Relaxed structures from a DFT study of these cases:
- an O vacancy with added S near the interface of amorphous La2O3 on amorphous SiO2
- an O vacancy near the interface of amorphous La2O3 on amorphous SiO2

They can include metastable forms and reference structures, such as a clean host or a free molecule. Learned potentials proposed many of the starting structures, and made any amorphous part.

A periodic cell (La36O123SSi35, charge +2), relaxed in r2SCAN:
195
Lattice="11 0 0 0 11 0 0 0 26.0342" pbc="T T T"
Si 1.504 3.894 0.004
O 5.913 8.146 0.208
O 4.822 5.787 0.251
La 1.487 0.837 0.407
O 1.049 8.165 0.352
O 7.559 10.938 0.549
La 8.878 2.966 0.692
O 2.893 3.33 0.728
O 10.123 0.443 0.8
La 10.454 6.406 0.836
O 0.305 3.378 0.982
O 3.133 10.402 1.027
La 2.923 7.073 1.363
O 6.194 3.18 1.484
O 8.847 4.941 2.11
La 7.479 8.953 2.213
O 5.518 10.603 2.311
O 1.069 6.018 2.519
O 9.686 8.21 2.515
La 6.471 5.246 2.716
O 8.868 2.075 2.863
O 1.564 0.979 2.993
La 2.47 3.93 3.109
O 4.105 5.586 3.182
La 10.31 0.071 3.341
La 6.676 1.438 3.266
O 2.814 8.316 3.33
La 3.38 10.536 3.382
O 6.53 7.462 3.757
O 8.099 10.401 4.01
La 9.658 4.004 4.121
La 0.329 7.487 4.227
O 7.132 3.888 4.474
O 3.621 2.716 4.715
O 1.025 4.124 5.009
La 4.223 7.237 4.982
O 10.449 1.693 5.08
O 0.131 9.653 5.208
O 9.516 6.25 5.321
O 6.321 1.252 5.578
La 1.712 1.745 5.659
La 7.91 8.357 5.673
O 3.138 10.613 5.821
O 1.963 7.345 6.044
La 5.46 3.47 6.173
La 8.545 1.13 6.267
O 5.659 8.349 6.487
O 4.233 5.53 6.652
La 1.939 5.139 6.981
La 1.594 9.453 7.051
O 7.929 10.237 7.198
La 5.333 10.546 7.435
La 9.115 5.41 7.54
O 9.157 2.888 7.745
O 1.949 2.72 7.799
O 6.785 4.766 7.819
O 8.183 7.483 7.894
O 5.504 1.988 8.228
O 0.25 5.763 8.353
La 5.852 6.864 8.505
O 0.076 10.609 8.687
O 3.28 10.719 8.77
La 10.84 2.01 9.334
O 6.228 9.165 9.317
La 8.842 9.5 9.287
La 3.465 1.956 9.418
La 7.333 3.063 9.352
S 2.885 7.3 9.758
O 8.743 1.299 10.181
O 8.772 5.039 10.204
La 0.071 5.91 10.612
La 1.599 9.886 10.577
O 10.584 8.394 10.748
O 0.599 3.649 10.761
O 1.816 1.165 10.856
O 5.895 6.543 10.965
O 3.451 8.233 11.072
O 3.772 3.704 11.388
O 6.324 2.786 11.531
La 5.977 8.919 11.565
O 8.181 9.811 11.565
La 7.668 5.378 12.218
O 5.542 0.092 12.426
La 8.067 1.067 12.368
Si 5.034 3.321 12.351
La 1.6 2.795 12.547
La 3.901 6.216 12.485
O 10.115 6.278 12.948
La 9.78 8.743 12.937
O 1.162 9.62 12.945
O 10.714 1.503 12.951
O 1.57 5.352 12.96
O 5.479 4.649 13.158
O 8.578 3.369 13.27
O 7.675 7.578 13.302
O 4.354 2.231 13.391
Si 4.73 0.662 13.682
O 5.204 7.715 13.826
Si 0.289 5.699 13.903
O 3.28 10.973 13.936
O 9.313 10.737 14.147
Si 1.895 10.173 14.264
Si 10.444 0.85 14.413
Si 6.646 7.788 14.549
O 10.731 4.339 14.605
Si 9.297 3.512 14.699
O 5.763 0.634 14.945
O 0.86 0.224 15.008
O 0.725 6.821 15.027
O 2.337 8.889 15.168
O 6.945 9.269 15.17
O 9.769 2.071 15.314
O 3.313 6.31 15.366
O 8.208 4.32 15.623
O 7.042 6.715 15.723
Si 2.089 7.394 15.711
Si 6.453 10.58 15.97
O 5.51 4.728 16.177
Si 7.072 5.223 16.361
Si 4.095 5.419 16.544
O 7.675 0.295 16.761
O 2.992 4.318 16.98
O 5.298 10.142 17.006
O 2.028 7.505 17.325
O 0.952 2.813 17.755
O 4.372 6.457 17.763
O 7.495 5.169 17.943
Si 8.222 1.121 18.036
O 9.833 1.307 18.07
O 7.508 2.575 18.139
Si 2.363 3.46 18.194
Si 3.25 7.448 18.402
O 3.458 2.326 18.557
Si 5.16 9.829 18.574
Si 10.691 2.516 18.732
O 9.706 3.814 18.837
Si 8.081 3.936 18.827
O 3.891 8.867 18.756
O 6.551 9.143 19.104
O 4.866 0.205 19.378
O 7.87 0.359 19.412
O 1.982 4.361 19.499
Si 3.782 1.32 19.779
O 2.707 6.85 19.775
Si 7.653 9.901 20.028
O 2.415 0.589 20.237
O 0.259 2.14 20.217
O 9.102 9.193 20.254
O 7.595 4.045 20.376
Si 2.5 5.465 20.552
O 4.392 2.222 20.99
Si 1.087 1.025 21.06
O 3.913 4.894 21.106
O 0.41 8.181 21.228
O 0.094 10.774 21.207
Si 10.323 9.375 21.33
O 6.904 10.092 21.444
O 1.511 5.867 21.788
Si 4.433 3.576 21.86
Si 7.485 3.793 21.957
Si 1.406 7.43 22.266
O 2.962 7.982 22.276
O 8.044 2.326 22.424
O 5.918 3.847 22.418
O 1.649 1.581 22.485
O 8.224 4.968 22.785
O 9.632 9.351 22.787
Si 6.404 10.004 22.93
O 3.527 3.371 23.203
O 4.86 9.581 23.175
Si 3.961 8.254 23.497
O 6.504 0.461 23.647
Si 2.501 2.186 23.719
Si 7.677 1.606 23.837
O 0.899 7.74 23.775
O 7.264 8.921 23.766
O 4.956 7.051 23.917
Si 8.853 8.651 23.979
O 9.117 7.077 24.11
Si 8.433 5.603 24.252
O 8.967 0.856 24.512
O 3.43 1.299 24.713
O 1.391 2.928 24.682
O 1.056 10.304 24.758
O 7.131 2.675 24.892
O 3.128 8.6 24.863
O 6.995 5.865 25.015
Si 1.43 8.785 24.951
O 9.37 4.798 25.248
Si 5.699 6.802 25.365
O 9.258 9.302 25.411
La 5.028 3.516 25.59
O 1.562 5.469 25.849
Si 8.994 10.867 25.844
La 5.023 10.479 25.991

A periodic cell (La36O123SSi35), relaxed in r2SCAN:
195
Lattice="11 0 0 0 11 0 0 0 26.0342" pbc="T T T"
Si 1.422 3.871 0.108
O 5.721 8.104 0.184
O 0.967 8.183 0.263
La 1.372 0.799 0.445
O 7.457 10.854 0.468
O 10.008 0.421 0.806
La 8.77 2.953 0.764
O 2.793 3.339 0.877
La 10.409 6.409 0.861
O 0.176 3.296 0.977
O 3.063 10.346 0.987
La 2.885 7.156 1.313
O 6.176 3.272 1.572
O 8.859 4.92 2.175
La 7.305 8.973 2.238
O 5.453 10.649 2.269
O 1.048 6.088 2.513
O 9.552 8.278 2.483
O 1.325 0.688 2.887
O 8.731 2.011 2.9
La 6.579 5.286 2.891
O 4.212 5.828 2.892
La 2.767 4.104 3.294
O 2.784 8.354 3.333
La 3.307 10.601 3.347
La 10.126 10.946 3.312
La 6.514 1.463 3.432
O 6.503 7.503 3.877
O 7.889 10.368 4.035
La 9.735 3.879 4.147
La 0.195 7.46 4.241
O 3.785 2.263 4.307
O 7.053 3.865 4.577
O 1.05 4.039 4.899
La 4.12 7.274 4.939
O 10.447 1.664 5.014
O 9.493 6.11 5.33
O 10.562 9.472 5.32
La 1.684 1.725 5.545
O 3.827 5.052 5.664
La 7.858 8.381 5.73
O 2.764 10.556 5.739
O 6.319 1.218 5.753
O 1.788 7.37 6.023
La 5.406 3.355 6.234
La 8.69 0.911 6.345
O 5.514 8.302 6.59
La 1.812 5.174 6.969
La 1.327 9.499 7.098
O 7.708 10.157 7.262
La 8.846 5.356 7.515
La 5.277 10.533 7.544
O 1.906 2.728 7.616
O 8.799 2.89 7.605
O 6.466 4.838 7.881
O 8.196 7.511 8
O 10.592 0.067 8.05
O 10.95 4.943 8.328
O 5.29 1.933 8.35
La 5.806 7.032 8.737
O 3.063 10.617 8.674
La 10.66 2.332 9.039
S 2.774 6.719 9.336
La 8.875 9.592 9.276
La 3.217 1.992 9.43
La 7.122 3.038 9.393
O 6.201 9.273 9.455
O 8.728 1.437 10.144
O 8.758 4.866 10.217
La 0.201 5.72 10.495
O 0.934 3.451 10.632
O 10.816 8.417 10.567
La 2.169 9.583 10.728
O 6.056 6.63 11.04
O 2.32 0.912 11.18
O 3.947 3.608 11.323
O 8.404 9.886 11.551
O 6.521 2.858 11.678
O 3.819 8.539 11.788
La 6.118 8.992 11.795
La 7.759 5.383 12.246
La 8.264 1.152 12.367
Si 5.149 3.362 12.384
La 3.975 6.356 12.414
O 5.781 0.213 12.523
La 1.819 2.657 12.57
O 10.268 6.239 12.805
La 10.011 8.764 12.812
O 1.671 5.247 12.916
O 10.814 1.565 12.982
O 1.292 9.634 13.021
O 5.535 4.724 13.152
O 8.706 3.426 13.354
O 7.928 7.633 13.398
O 4.475 2.299 13.47
Si 4.891 0.738 13.74
Si 0.403 5.687 13.824
O 5.447 7.615 13.955
O 3.474 10.995 14.022
O 9.516 10.713 14.173
Si 2.068 10.212 14.297
Si 10.596 0.868 14.434
Si 6.878 7.786 14.636
O 10.806 4.444 14.693
Si 9.428 3.54 14.776
O 0.849 6.893 14.873
O 1.056 0.321 15.008
O 5.909 0.716 15.02
O 2.469 8.938 15.246
O 7.066 9.297 15.247
O 3.384 6.313 15.349
O 9.925 2.088 15.356
O 8.322 4.273 15.749
Si 2.172 7.413 15.664
O 7.308 6.741 15.827
Si 6.567 10.619 16.006
O 5.634 4.8 16.176
Si 7.206 5.244 16.418
Si 4.188 5.439 16.511
O 7.798 0.309 16.806
O 3.119 4.292 16.958
O 5.377 10.229 17.026
O 2.045 7.448 17.288
O 4.423 6.473 17.746
O 0.994 2.842 17.754
O 7.556 5.201 18.019
Si 8.287 1.151 18.082
O 9.897 1.324 18.164
O 7.58 2.607 18.166
Si 2.422 3.478 18.165
Si 3.277 7.453 18.354
O 3.461 2.312 18.587
Si 5.167 9.857 18.564
O 3.888 8.898 18.665
Si 10.759 2.556 18.771
O 9.77 3.848 18.886
Si 8.143 3.958 18.874
O 6.544 9.158 19.114
O 4.854 0.197 19.422
O 7.854 0.402 19.442
O 2.024 4.42 19.434
Si 3.771 1.313 19.818
O 2.773 6.883 19.755
Si 7.644 9.931 20.025
O 9.101 9.234 20.198
O 2.412 0.57 20.284
O 0.34 2.199 20.256
O 7.637 4.051 20.411
Si 2.517 5.501 20.519
O 4.365 2.226 21.024
Si 1.096 1.043 21.111
O 3.886 4.895 21.129
O 0.388 8.229 21.145
O 0.053 10.826 21.232
Si 10.295 9.41 21.301
O 6.918 10.103 21.448
O 1.484 5.912 21.713
Si 4.404 3.582 21.895
Si 7.468 3.81 21.987
Si 1.373 7.475 22.189
O 2.913 8.057 22.182
O 5.898 3.867 22.403
O 1.655 1.58 22.538
O 8.021 2.35 22.463
O 9.567 9.321 22.732
O 8.186 4.988 22.816
Si 6.362 10.049 22.915
O 4.801 9.66 23.09
O 3.508 3.378 23.236
Si 3.914 8.323 23.403
O 6.438 0.508 23.616
O 0.849 7.767 23.689
Si 2.492 2.196 23.785
O 4.957 7.148 23.757
O 7.208 8.975 23.778
Si 7.612 1.633 23.867
Si 8.797 8.657 23.954
O 9.038 7.085 24.099
Si 8.343 5.622 24.292
O 8.899 0.862 24.51
O 1.007 10.334 24.687
O 3.432 1.317 24.771
O 1.39 2.921 24.75
O 3.069 8.624 24.767
O 7.044 2.679 24.929
Si 1.369 8.811 24.878
O 6.891 5.899 25.008
O 9.252 4.823 25.311
Si 5.551 6.806 25.257
O 9.254 9.309 25.359
La 4.937 3.51 25.741
Si 8.912 10.843 25.822
O 1.432 5.437 25.889
O 4.544 5.78 25.981
La 4.944 10.487 25.961

A periodic cell (La36O123SSi35, charge +1, net moment 1 μB), relaxed in r2SCAN:
195
Lattice="11 0 0 0 11 0 0 0 26.0342" pbc="T T T"
Si 1.328 3.827 0.07
O 4.471 5.709 0.083
O 5.809 7.971 0.192
O 0.884 8.149 0.216
La 1.399 0.675 0.418
O 7.443 10.841 0.579
O 2.772 3.414 0.737
La 10.233 6.447 0.724
O 9.988 0.395 0.8
La 8.772 2.878 0.791
O 3.006 10.075 0.951
O 0.195 3.178 1.062
La 2.693 7.013 1.111
O 5.984 3.432 1.846
O 9.032 4.871 2.092
La 7.307 8.762 2.196
O 5.421 10.226 2.336
O 0.884 5.899 2.391
O 9.601 8.15 2.478
O 1.306 0.434 2.819
O 8.708 2.073 3.005
La 3.553 3.656 3.007
La 6.367 1.212 3.208
O 2.922 7.874 3.244
La 10.107 0.005 3.333
La 3.273 10.279 3.274
La 7.097 5.089 3.371
La 10.695 3.893 3.604
O 3.889 1.682 3.92
O 7.884 10.372 3.905
O 6.731 7.379 3.99
La 0.462 7.469 4.048
O 4.921 4.987 4.313
O 1.912 3.786 4.665
O 10.715 1.734 5.002
O 10.588 5.596 5.195
La 4.388 7.217 5.151
O 7.775 4.112 5.332
O 10.607 9.354 5.356
O 6.289 1.531 5.529
La 1.967 1.606 5.541
La 8.032 8.804 5.747
O 2.811 10.393 5.741
La 8.545 1.691 6.005
O 2.004 7.357 5.96
La 5.586 3.762 6.396
O 5.7 8.551 6.571
La 1.858 5.148 6.754
O 4.239 5.706 7.005
La 1.317 9.307 6.996
La 9.122 5.384 7.127
O 7.997 10.687 7.197
O 2.121 2.771 7.637
La 5.491 10.72 7.571
O 8.373 7.585 7.717
O 9.265 3.013 7.801
O 6.871 4.902 7.956
O 0.201 5.642 8.212
O 5.644 2.176 8.317
La 6 7.014 8.551
O 0.229 10.719 8.702
O 3.545 10.962 8.907
La 10.987 2.122 9.214
La 8.939 9.789 9.289
La 3.573 2.184 9.412
O 6.443 9.32 9.354
La 7.515 3.194 9.454
S 3.063 7.439 9.73
O 8.923 1.367 10.217
O 8.772 5.13 10.341
La 10.997 6 10.444
La 1.765 10.048 10.538
O 0.65 3.765 10.691
O 10.661 8.514 10.681
O 1.898 1.317 10.834
O 5.982 6.683 11.019
O 3.527 8.368 11.098
O 3.849 3.837 11.418
O 6.39 2.876 11.581
La 6.08 9.027 11.607
O 8.281 9.926 11.58
La 7.713 5.495 12.319
La 8.181 1.162 12.397
Si 5.098 3.421 12.387
La 3.946 6.307 12.433
O 5.648 0.185 12.485
La 1.632 2.92 12.499
O 1.618 5.429 12.941
O 10.156 6.359 12.889
La 9.898 8.832 12.883
O 1.244 9.727 12.923
O 10.797 1.595 13.007
O 5.525 4.746 13.202
O 8.623 3.436 13.319
O 4.393 2.318 13.398
O 7.752 7.73 13.365
Si 4.787 0.759 13.703
Si 0.322 5.783 13.85
O 5.255 7.767 13.826
O 3.352 0.041 13.944
O 9.395 10.807 14.17
Si 1.967 10.241 14.261
Si 10.524 0.919 14.454
O 10.761 4.447 14.605
Si 6.676 7.864 14.581
Si 9.355 3.583 14.738
O 0.933 0.269 15.042
O 5.775 0.74 15
O 0.744 6.923 14.963
O 2.408 8.935 15.145
O 6.891 9.329 15.258
O 9.848 2.148 15.357
O 3.316 6.321 15.356
O 8.253 4.376 15.672
O 7.06 6.752 15.729
Si 2.115 7.441 15.672
Si 6.409 10.655 16.02
O 5.525 4.754 16.172
Si 7.082 5.264 16.375
Si 4.091 5.414 16.524
O 7.659 0.32 16.802
O 3.007 4.281 16.954
O 5.224 10.275 17.047
O 2.013 7.524 17.287
O 0.89 2.835 17.738
O 4.345 6.444 17.756
O 7.462 5.213 17.971
Si 8.174 1.162 18.069
O 9.784 1.329 18.108
O 7.466 2.619 18.121
Si 2.328 3.438 18.156
Si 3.219 7.44 18.377
O 3.363 2.26 18.55
Si 5.086 9.868 18.592
Si 10.644 2.549 18.742
O 3.851 8.861 18.732
Si 8.033 3.963 18.842
O 9.659 3.848 18.853
O 6.49 9.191 19.09
O 7.778 0.427 19.45
O 4.755 0.186 19.47
O 1.962 4.35 19.453
O 2.668 6.83 19.739
Si 3.644 1.293 19.818
Si 7.576 9.95 20.029
O 0.195 2.168 20.227
O 9.023 9.238 20.212
O 2.276 0.55 20.259
O 7.523 4.007 20.385
Si 2.428 5.454 20.522
O 4.204 2.222 21.024
Si 0.967 1.031 21.096
O 0.341 8.231 21.124
O 3.796 4.888 21.176
Si 10.216 9.377 21.322
O 10.932 10.815 21.287
O 6.842 10.099 21.452
O 1.358 5.861 21.682
Si 4.294 3.555 21.923
Si 7.375 3.741 21.963
Si 1.295 7.423 22.16
O 2.859 7.939 22.184
O 5.809 3.779 22.41
O 1.536 1.607 22.498
O 7.939 2.288 22.464
O 8.104 4.925 22.782
O 9.497 9.19 22.753
Si 6.275 10.012 22.915
O 4.731 9.558 23.084
O 3.414 3.348 23.278
Si 3.86 8.211 23.407
O 6.34 0.47 23.635
O 0.749 7.705 23.657
Si 2.372 2.157 23.773
O 4.878 7.036 23.83
O 7.128 8.952 23.787
Si 7.564 1.554 23.87
Si 8.696 8.586 23.985
O 8.872 7.004 24.197
Si 8.232 5.496 24.284
O 8.827 0.729 24.493
O 0.927 10.279 24.636
O 3.286 1.222 24.718
O 2.973 8.513 24.742
O 1.246 2.842 24.752
Si 1.29 8.762 24.814
O 7.075 2.601 24.976
O 6.76 5.668 24.994
O 9.179 4.702 25.276
Si 5.504 6.672 25.32
O 9.16 9.229 25.405
La 4.96 3.353 25.712
O 1.232 5.383 25.794
Si 8.864 10.785 25.857
La 4.912 10.407 25.969

A periodic cell (La36O123SSi35, charge +1, net moment 1 μB), relaxed in r2SCAN:
195
Lattice="11 0 0 0 11 0 0 0 26.0342" pbc="T T T"
O 5.705 8.055 0.148
Si 1.395 3.866 0.202
O 0.996 8.149 0.292
La 1.376 0.771 0.45
O 7.445 10.893 0.514
O 10.009 0.409 0.827
La 8.703 2.93 0.759
La 10.365 6.413 0.789
O 2.803 3.403 0.937
O 3.085 10.354 0.983
O 0.164 3.286 1.106
La 2.899 7.022 1.27
O 6.194 3.267 1.677
O 8.861 4.929 2.086
La 7.365 8.881 2.209
O 5.475 10.506 2.297
O 9.631 8.246 2.474
O 1.008 5.832 2.553
O 4.445 5.879 2.834
O 1.376 0.679 2.927
O 8.81 2.008 2.936
La 6.837 5.161 3.22
La 3.103 4.083 3.325
O 2.74 8.251 3.283
La 3.325 10.51 3.325
La 6.515 1.367 3.388
La 10.18 10.961 3.358
La 10.34 3.849 3.73
O 6.728 7.464 3.943
O 7.958 10.368 3.975
La 0.366 7.436 4.132
O 3.909 2.158 4.263
O 7.189 3.632 4.882
O 1.412 3.905 4.949
La 4.31 7.306 4.876
O 9.808 5.772 5.023
O 10.584 1.625 5.117
O 10.649 9.331 5.399
La 1.882 1.66 5.603
O 4.08 5.11 5.574
O 6.19 1.048 5.7
La 8.076 8.575 5.728
O 2.88 10.459 5.751
O 1.986 7.281 5.964
La 8.519 1.33 6.187
La 5.354 3.242 6.35
O 5.689 8.305 6.592
La 2.016 5.149 6.953
La 1.453 9.312 7.051
La 9.012 5.228 7.158
O 8.017 10.391 7.239
O 2.709 2.844 7.506
La 5.435 10.492 7.533
O 9.136 2.84 7.81
O 6.634 4.744 7.829
O 8.372 7.425 7.805
O 0.066 5.327 8.146
O 5.67 1.882 8.399
La 6.104 6.951 8.649
O 0.157 10.636 8.679
O 3.385 10.731 8.803
S 2.85 7.071 9.332
La 8.954 9.585 9.323
La 10.857 1.954 9.379
O 6.458 9.179 9.389
La 3.593 1.939 9.477
La 7.398 3.136 9.454
O 8.86 1.353 10.282
O 8.677 5.086 10.273
La 10.954 5.879 10.394
La 1.834 9.804 10.581
O 0.619 3.658 10.707
O 10.682 8.377 10.686
O 1.865 1.161 10.849
O 5.999 6.619 11.029
O 3.832 3.728 11.374
O 3.63 8.432 11.368
O 6.386 2.847 11.618
O 8.313 9.869 11.605
La 6.044 8.976 11.667
La 7.682 5.435 12.333
O 5.609 0.18 12.438
Si 5.067 3.392 12.387
La 3.896 6.329 12.384
La 8.137 1.102 12.454
La 1.654 2.832 12.508
O 1.617 5.342 12.925
O 10.157 6.277 12.854
La 9.904 8.764 12.909
O 1.228 9.694 12.949
O 10.776 1.567 13.011
O 5.474 4.73 13.183
O 8.61 3.391 13.338
O 4.371 2.293 13.417
O 7.771 7.676 13.393
Si 4.787 0.733 13.694
Si 0.325 5.718 13.825
O 5.279 7.726 13.863
O 3.368 0.002 13.978
O 9.409 10.755 14.191
Si 1.971 10.21 14.274
Si 10.525 0.884 14.459
O 10.762 4.404 14.614
Si 6.697 7.836 14.609
Si 9.356 3.544 14.749
O 5.848 0.718 14.938
O 0.752 6.883 14.923
O 0.948 0.261 15.043
O 2.396 8.907 15.167
O 3.316 6.294 15.348
O 6.921 9.309 15.28
O 9.846 2.108 15.37
O 8.263 4.351 15.683
Si 2.108 7.402 15.664
O 7.096 6.745 15.768
Si 6.473 10.669 16.007
O 5.548 4.748 16.183
Si 7.106 5.253 16.391
Si 4.112 5.413 16.52
O 7.727 0.353 16.773
O 3.037 4.281 16.975
O 5.286 10.363 17.055
O 2.008 7.48 17.284
O 4.368 6.461 17.737
O 0.933 2.836 17.794
O 7.501 5.225 17.982
Si 8.219 1.182 18.063
O 7.518 2.642 18.126
O 9.828 1.341 18.172
Si 2.361 3.472 18.199
Si 3.24 7.459 18.351
O 3.407 2.314 18.626
O 3.861 8.901 18.644
Si 5.109 9.902 18.579
Si 10.687 2.567 18.8
O 9.702 3.866 18.89
Si 8.076 3.985 18.856
O 6.501 9.198 19.09
O 7.77 0.44 19.422
O 4.774 0.195 19.495
O 1.975 4.424 19.462
O 2.736 6.891 19.751
Si 3.7 1.328 19.874
Si 7.598 9.965 20.012
O 9.066 9.293 20.2
O 2.333 0.603 20.342
O 0.248 2.218 20.295
O 7.555 4.058 20.392
Si 2.472 5.517 20.532
O 4.292 2.245 21.078
Si 1.022 1.085 21.17
O 3.833 4.916 21.165
O 0.344 8.267 21.161
Si 10.244 9.439 21.325
O 10.986 10.863 21.32
O 6.882 10.111 21.443
O 1.432 5.939 21.715
Si 4.35 3.608 21.939
Si 7.417 3.825 21.974
Si 1.329 7.498 22.194
O 2.866 8.087 22.177
O 5.856 3.878 22.424
O 7.985 2.374 22.473
O 1.589 1.641 22.593
O 8.155 5.01 22.784
O 9.509 9.289 22.75
Si 6.325 10.066 22.908
O 4.759 9.692 23.088
O 3.465 3.417 23.296
Si 3.893 8.336 23.377
O 6.415 0.52 23.619
O 4.966 7.175 23.686
O 0.82 7.759 23.71
Si 2.456 2.227 23.837
O 7.156 8.998 23.797
Si 7.585 1.644 23.871
Si 8.737 8.655 23.982
O 8.964 7.082 24.18
Si 8.294 5.593 24.282
O 8.872 0.88 24.535
O 0.996 10.305 24.724
O 3.406 1.333 24.803
O 3.067 8.597 24.766
O 7.008 2.675 24.948
O 1.356 2.904 24.854
Si 1.371 8.784 24.898
O 6.823 5.821 24.982
Si 5.513 6.783 25.191
O 9.217 4.78 25.281
O 9.201 9.313 25.387
La 4.95 3.531 25.792
O 4.432 5.773 25.832
Si 8.895 10.858 25.847
O 1.361 5.421 25.91
La 4.957 10.434 25.947

A periodic cell (La36O123SSi35, charge +6), relaxed in r2SCAN:
195
Lattice="11 0 0 0 11 0 0 0 26.0342" pbc="T T T"
Si 1.468 3.782 0
O 4.54 5.828 0.168
O 5.808 8.106 0.177
O 0.876 8.211 0.235
La 1.404 0.66 0.391
La 10.431 6.3 0.443
O 7.45 10.972 0.542
O 2.907 3.31 0.647
La 8.821 2.91 0.696
O 9.991 0.489 0.778
O 0.281 3.295 1.029
O 3.077 10.133 0.981
La 2.779 7.22 1.089
O 5.905 3.412 1.724
O 9.102 5.042 1.98
La 7.369 8.942 2.136
O 0.97 6.028 2.328
O 5.468 10.463 2.25
O 9.603 8.67 2.811
O 1.373 0.47 2.882
La 3.603 3.841 2.878
O 8.7 2.284 2.959
La 6.402 1.39 3.184
O 2.999 8.036 3.233
La 10.133 0.098 3.276
La 7.165 5.157 3.251
La 3.364 10.412 3.265
La 10.766 4.06 3.501
O 3.949 1.83 3.764
O 6.809 7.459 3.861
La 0.493 7.641 3.946
O 7.857 10.639 3.998
O 5.017 5.087 4.247
O 1.993 3.966 4.621
O 10.753 1.94 4.95
La 4.476 7.314 4.999
O 10.647 5.757 5.169
O 7.786 4.209 5.296
La 2.009 1.777 5.41
O 10.738 9.579 5.387
O 6.246 1.642 5.623
La 8.212 8.927 5.568
La 8.618 1.842 5.892
O 2.051 7.534 5.877
O 3.11 10.723 6.098
La 5.606 3.933 6.348
O 5.817 8.731 6.398
La 1.822 5.352 6.663
O 4.315 5.894 6.924
La 1.4 9.443 6.952
La 9.152 5.456 7.05
O 7.988 10.832 7.14
La 5.611 0.011 7.168
O 2.036 2.909 7.577
O 8.374 7.688 7.608
O 9.251 3.088 7.812
O 6.906 5.009 7.975
La 6.108 7.258 8.221
O 0.18 5.751 8.251
O 5.419 2.273 8.374
O 0.23 10.698 8.804
La 10.982 2.115 9.124
O 3.009 8.534 9.189
La 8.873 9.841 9.26
La 3.425 2.779 9.395
La 7.485 3.237 9.446
O 6.481 9.305 9.405
S 3.172 7.149 9.831
O 8.93 1.396 10.212
La 10.912 5.896 10.505
O 4.573 7.16 10.505
O 2.21 1.211 10.571
O 0.904 3.704 10.597
O 8.666 5.09 10.564
La 1.445 9.941 10.699
O 10.562 8.514 10.761
O 2.247 7.198 11.065
O 3.891 3.94 11.498
La 6.131 9.099 11.644
O 8.254 9.92 11.622
O 6.509 3.005 11.707
O 5.626 0.185 12.409
La 8.248 1.138 12.412
Si 5.147 3.478 12.443
La 1.75 2.712 12.487
La 7.902 5.213 12.685
O 10.974 1.403 13.008
La 3.675 6.217 13.005
O 10.242 6.232 13.025
La 9.826 8.726 13.009
O 1.24 9.566 13.018
O 5.524 4.838 13.247
O 7.654 7.617 13.227
O 1.591 5.035 13.344
O 4.449 2.321 13.394
O 8.978 3.307 13.358
Si 4.786 0.729 13.673
O 3.305 0.051 13.823
O 5.212 7.786 13.764
Si 0.31 5.666 14.123
O 9.424 10.756 14.157
Si 2.006 10.165 14.313
Si 10.6 0.809 14.492
Si 6.65 7.781 14.529
Si 9.4 3.47 14.917
O 5.758 0.597 14.955
O 0.815 6.955 15.018
O 0.967 0.141 15.117
O 10.588 4.574 15.075
O 2.542 8.906 15.193
O 6.952 9.229 15.192
O 9.97 2.035 15.405
O 8.021 4.122 15.545
O 3.337 6.343 15.495
O 7.047 6.572 15.556
Si 2.133 7.476 15.823
Si 6.402 10.53 16.01
O 5.436 4.703 16.245
Si 7.014 5.136 16.357
Si 4.039 5.373 16.691
O 7.607 0.249 16.802
O 2.897 4.289 17.013
O 5.204 10.057 16.975
O 2.012 7.564 17.412
O 0.862 2.747 17.767
O 7.517 5.148 17.897
O 4.309 6.396 17.907
Si 8.14 1.096 18.079
O 9.75 1.255 18.099
O 7.444 2.563 18.109
Si 2.259 3.406 18.221
Si 3.201 7.422 18.53
O 3.373 2.299 18.593
Si 5.102 9.8 18.569
Si 10.621 2.448 18.775
Si 8.023 3.902 18.834
O 9.639 3.752 18.898
O 3.866 8.826 18.865
O 6.52 9.135 19.032
O 4.813 0.193 19.335
O 7.763 0.375 19.466
O 1.853 4.317 19.505
Si 3.698 1.259 19.788
O 2.6 6.787 19.852
Si 7.58 9.88 20.006
O 2.344 0.494 20.231
O 0.2 2.054 20.244
O 9.025 9.184 20.218
O 7.444 4.022 20.347
Si 2.368 5.38 20.59
O 4.293 2.129 21.035
Si 1.024 0.929 21.073
O 3.756 4.787 21.175
O 0.276 8.1 21.173
Si 10.217 9.312 21.319
O 0.022 10.695 21.277
O 6.798 9.994 21.413
O 1.367 5.784 21.812
Si 4.314 3.477 21.903
Si 7.351 3.796 21.929
Si 1.267 7.36 22.207
O 2.811 7.95 22.226
O 1.611 1.488 22.49
O 7.961 2.374 22.46
O 5.8 3.792 22.456
O 8.039 5.035 22.716
O 9.493 9.217 22.771
Si 6.279 10.002 22.883
O 4.727 9.582 23.134
O 3.473 3.242 23.298
Si 3.835 8.24 23.41
O 6.379 0.476 23.576
O 0.73 7.679 23.72
Si 7.57 1.592 23.822
Si 2.431 2.038 23.754
O 7.115 8.967 23.811
O 4.851 7.065 23.862
Si 8.691 8.63 23.998
Si 8.215 5.549 24.221
O 8.883 7.045 24.256
O 8.857 0.814 24.466
O 0.901 10.31 24.639
O 3.341 1.118 24.745
O 1.308 2.742 24.744
O 2.964 8.573 24.766
Si 1.27 8.793 24.804
O 7.032 2.585 24.975
O 6.761 5.724 25.003
O 9.178 4.681 25.149
Si 5.535 6.782 25.329
O 9.136 9.292 25.428
La 5.018 3.615 25.483
O 1.441 5.345 25.709
Si 8.876 10.869 25.815
La 4.934 10.437 25.851
